Compound	Method	Work of interfacial separation [J/m^2]	Closest atomic contact across the interface [Å]	Dipole potential step across the interface [eV]
Pnna BiNbO4(010) on Fd-3m Si(110)	r2SCAN+rVV10	1.49	1.62	-2.79
SiC(110) (F-43m) covered by InNbO4(110) (P2/c)	r2SCAN+rVV10	2.43	1.68	-0.88